Computed values

r2SCAN predicts that B at the C position (BC) (site 3 of 3) in C3 Si4 Sn3 in P1, No. 1 (substitution level 1/9) has a lattice parameter a of 3.404 Å, a lattice parameter b of 5.130 Å, a c lattice constant of 10.07 Å, a mean distance between the dopant and its 2 nearest neighbours of 2.043 Å and a volume change per atom of 1.938 %.